Computed values

formula  system  functional  remark  result
CF2 adsorbed on bare Si(111), with adatoms and rest atoms (2×2)  coverage 0.65 per nm², intact  r²SCAN+rVV10  the gap nearly closes, so it's sensitive to the cell and method; at best metastable, as a reacted form is lower in r2SCAN+rVV10  shortest C-Si bond length between adsorbate and surface 1.87 Å; largest C-F bond length change upon adsorption 0.031 Å
Ni(CH2CHCH2)Cp adsorbed on Si-terminated NiSi2(111) precovered with 15.6 Si per nm²  1.15 nm² cell  rev-vdW-DF2  -  minimum adsorbate–surface C–Si distance 1.92 Å; longest Ni-C bond length in the adsorbate 2.13 Å; longest C–C bond in the adsorbed species 1.51 Å
atomic C adsorbed on Co/Si-terminated CoSi(100) precovered with 3.4 CO per nm²  1.17 nm² cell  rev-vdW-DF2  the surface itself rearranges  minimum adsorbate–surface C–Si distance 1.81 Å; minimum adsorbate–surface C–Co distance 1.97 Å
C2H5 adsorbate on a Si/Ti-terminated (131) slab of C54-type TiSi2 (bulk axes a < b < c)  -  rev-vdW-DF2  -  minimum adsorbate–surface C–Si distance 1.95 Å; minimum adsorbate–surface C–Ti distance 2.59 Å; longest C-H bond length in the adsorbate 1.12 Å; intramolecular C–C bond length of the adsorbed species 1.53 Å